Simulation summary

r2SCAN meta-GGA gives BaIrInGe in P4/nmm a permittivity at 633 nm (ε1) of -4.3 and a permittivity at 633 nm (ε2) of 12. r2SCAN meta-GGA gives Pt₅Zn₂Ge in Pbam a permittivity at 633 nm (ε1) of -12 and a permittivity at 633 nm (ε2) of 26. r2SCAN meta-GGA gives Pd₅PtIn₆ in Cmmm a permittivity at 633 nm (ε1) of -3.2 and a permittivity at 633 nm (ε2) of 6.4. r2SCAN meta-GGA predicts that NdCoSi₂ in Cmcm has a permittivity at 633 nm (ε1) of 3.8 and a permittivity at 633 nm (ε2) of 11. r2SCAN meta-GGA predicts that YPt₅Si in P4/mmm has a permittivity at 633 nm (ε1) of 10 and a permittivity at 633 nm (ε2) of 29. r2SCAN meta-GGA gives Zr5Sn in Cmmm a permittivity at 633 nm (ε1) of 0.67 and a permittivity at 633 nm (ε2) of 18. r²SCAN+rVV10 predicts that SrAgSb in P-62m has a permittivity at 633 nm (ε1) of 18 and a permittivity at 633 nm (ε2) of 9.4. r2SCAN meta-GGA gives PdAu3Bi4 in Pmm2 a permittivity at 633 nm (ε1) of -16 and a permittivity at 633 nm (ε2) of 22. r2SCAN meta-GGA predicts that SrCaCu₃ in Cmcm has a permittivity at 633 nm (ε1) of -6.4 and a permittivity at 633 nm (ε2) of 10. r2SCAN meta-GGA gives Hf12Al3Sn in P4/mmm a permittivity at 633 nm (ε1) of -0.15 and a permittivity at 633 nm (ε2) of 25. r²SCAN+rVV10 predicts that SrAg₂Sb₂ in P4/nmm has a permittivity at 633 nm (ε1) of 12 and a permittivity at 633 nm (ε2) of 7.6. r2SCAN meta-GGA gives Ba₂Pd₅Au₁₂ in R-3m a permittivity at 633 nm (ε1) of -1.2 and a permittivity at 633 nm (ε2) of 17. r2SCAN meta-GGA predicts that Y₅ZrAs₆ in C2/m has a permittivity at 633 nm (ε1) of 11 and a permittivity at 633 nm (ε2) of 11. r2SCAN meta-GGA predicts that Mg₂Ga₅ in C2/m has a permittivity at 633 nm (ε1) of -45 and a permittivity at 633 nm (ε2) of 29. r2SCAN meta-GGA gives Mg8PdPt2 in Immm a permittivity at 633 nm (ε1) of -13 and a permittivity at 633 nm (ε2) of 8.2. r2SCAN meta-GGA gives Sr2Pt4Ga3P in P-4m2 a permittivity at 633 nm (ε1) of -9.0 and a permittivity at 633 nm (ε2) of 17.